A (010)-oriented surface of monoclinic Ga1 In2 P2 Sb1 (space group #8) (slab thickness = 6.3 Å) was studied in optB88-vdW, where its electron affinity equals 4.70 eV.